- the reaction chd* → cyclo[CH2CHCHCHCHCH]* + H* on Ru(10-11), chd: 1,3-cyclohexadiene: r²SCAN+rVV10//rev-vdW-DF2 (remark: not checked against measurements) reaction energy for separately adsorbed reactants and products -0.71 eV
- elementary step Mo(C2H5)Cl3* + H* → MoCl3* + C2H6* on Mo(110): RPBE//rev-vdW-DF2 (remark: this method puts whole depositions too far uphill; a bond is so stretched that an adsorbate may be little more than its pieces) reaction energy for separately adsorbed reactants and products 0.46 eV